DFT results

Within r2SCAN, without spin-orbit coupling, over all directions, chalcopyrite zinc silicon diarsenide is found to have an electron effective mass of 0.35 m_e.